DFT results

DD-PBE0 on HSE06 geometries run on monoclinic HfO2 in P2_1/c, yttrium–copper complex (Y_Hf–Cu_i), charge -1, spin 1/2, about C1 symmetry, nucleus: Hf with 7 O at 2.02 to 2.32 Å and 1 Cu at 2.57 Å, 2.57 Å from the atom with the most spin (remark: this charge is never the stable one) finished: site spin magnetisation (Voronoi-cell integration) = 0.145 electrons